DFT results

[HSE06 on r2SCAN+rVV10 geometries] t-phase HfO₂ (space group P42/nmc) with 3.12 cation% Ti, zero external stress, random alloy modelled by one Hf₃₁TiO₆₄ SQS (remark: the same calculation in r2SCAN+rVV10 missed its lab check): ΔE relative to the polar Pca2_1 phase = 66.6 meV per formula unit
[LDA] ZrO₂:Sr (6.25 cat%) in the monoclinic P21/c phase with compensating V_O on 3.12% of sites, zero external stress, random alloy modelled by one Zr₃₀Sr₂O₆₂ SQS (remark: not checked against measurements): ΔE relative to the polar Pca2_1 phase = -3.8 meV per formula unit